BaCuGa₃ [Cmcm]
functional: r²SCAN+rVV10
shear modulus of elasticity: 33 GPa
modulus of elasticity: 84 GPa

Rb2SrNb2O7 [Fmm2]
functional: DFT-r2SCAN
V/N: 15.1 Å³/atom

ordered W₀.₂₅Mo₀.₇₅(210) [Fm3̄m]
functional: DFT-r2SCAN
specific surface energy: 3.51 J/m2

CuPd₂Sr₃(102) [Pnma]
functional: DFT-r2SCAN
specific surface energy: 0.58 J/m2